Task: estimate the DFT (r2SCAN) result for the (110) surface of CoCu₂ [No. 139] (6.9 Å film).
Answer: E_vac − EF 4.51 eV

Q: What does PBE+D4 give for the (001) surface of AlCu [Pmmn] (15.5 Å film)?
A: The E_vac − EF is 4.25 eV.